DFT results

r²SCAN-D4/SMD//B3LYP-D4 with no outer waters run on formation of [HfF4(OH)2]²⁻ from [HfF3(OH)3]²⁻ and HF in aqueous solution with release of H2O (remark: not checked against measurements, and ωB97M-V/SMD's mean absolute error on binding constants is 8.1 log units) finished: log Keq at 25 °C = 14.1
DLPNO-CCSD(T)/CBS//B3LYP-D4 plus ωB97M-V/SMD solvation with no outer waters and a literature proton hydration energy run on aqueous-phase complexation reaction TaO(OH)3(H2O)2 + H2PO2⁻ + H⁺ ⇌ Ta(H2PO2)(OH)4(H2O) + H2O, ligand, in any protonation state: hypophosphite (remark: not checked against measurements, and ωB97M-V/SMD's mean absolute error on binding constants is 8.1 log units) finished: log Keq at 25 °C = 7.6
ωB97M-V/SMD//B3LYP-D4 with 12 explicit outer waters run on aqueous ligand substitution [Ge(HO2)(OH)4]⁻ + H2O2 → [Ge(HO2)2(OH)3]⁻ + H2O, ligand, in any protonation state: peroxide (remark: not checked against measurements, and ωB97M-V/SMD's mean absolute error on binding constants is 1.8 log units) finished: log Keq at 25 °C = 1.2, standard molar Gibbs energy of reaction at 25 °C = -6.7 kJ/mol
PBE0-D3(BJ)/SMD//B3LYP-D4 with 12 explicit outer waters run on complexation reaction [WO2(H2PO4)(OH)(H2O)2] + H3PO4 ⇌ [WO(H2PO4)2(OH)2(H2O)] + H2O in aqueous medium, ligand, in any protonation state: phosphate (remark: not checked against measurements, and ωB97M-V/SMD's mean absolute error on binding constants is 1.8 log units) finished: log Keq at 25 °C = 1.3
ωB97M-V/SMD//B3LYP-D4 with 12 explicit outer waters plus a DLPNO-CCSD(T) correction found without them run on complexation reaction [TaO(OH)3(H2O)2] + H3PO4 ⇌ [Ta(HPO4)(OH)3(H2O)2] + H2O in aqueous medium, ligand, in any protonation state: phosphate (remark: not checked against measurements, and ωB97M-V/SMD's mean absolute error on binding constants is 1.8 log units) finished: log Keq at 25 °C = 1.7
LC-ωPBE-D3(BJ)/SMD//B3LYP-D4 with no outer waters run on the aqueous equilibrium [As(OH)3] + C6H6O2 ⇌ [As(C6H4O2)(OH)] + 2 H2O, ligand, in any protonation state: catecholate (remark: not checked against measurements, and ωB97M-V/SMD's mean absolute error on binding constants is 8.1 log units) finished: log Keq at 25 °C = 1.2
PBE0-D3(BJ)/SMD//B3LYP-D4 with no outer waters run on the aqueous equilibrium [WO3(OH)]⁻ + C3H4O4 ⇌ [WO2(C3H2O4)(OH)(H2O)]⁻, ligand, in any protonation state: malonate (remark: not checked against measurements, and ωB97M-V/SMD's mean absolute error on binding constants is 8.1 log units) finished: log Keq at 25 °C = 3.3
ωB97M-V/SMD//B3LYP-D4 with 12 explicit outer waters plus a DLPNO-CCSD(T) correction found without them run on complexation reaction [Hf(OH)4(H2O)2] + C2H5NO2 ⇌ [Hf(C2H5NO2)(OH)4(H2O)] + H2O in aqueous medium, ligand, in any protonation state: glycinate (remark: not checked against measurements, and ωB97M-V/SMD's mean absolute error on binding constants is 1.8 log units) finished: log Keq at 25 °C = 1.5